[PET-MAD-S 1.6 (machine-learned potential)] HfTaSi [Ima2]: bulk modulus B = 160 GPa
[r2SCAN] LiCoIrSi [R-3m], 2 + 2 superlattice: bulk modulus B = 217 GPa
[r2SCAN] RbZnP [P63/mmc]: bulk modulus B = 41 GPa
[PET-MAD-S 1.6 (machine-learned potential)] BaCa2Zn2Cd2 [R-3m]: bulk modulus B = 29 GPa
[PET-OMAD-S (machine-learned potential)] Hf2ZnN [R-3m]: bulk modulus B = 147 GPa
[PET-OMat-S (machine-learned potential)] LaAg2AlPb [I4mm], (1,1) superlattice: bulk modulus B = 63 GPa
[MACE-MPA-0 (machine-learned potential)] TaFe4Zn [F-43m]: bulk modulus B = 185 GPa
[PET-MAD-S 1.6 (machine-learned potential)] MgHf2C [R-3m]: bulk modulus B = 89 GPa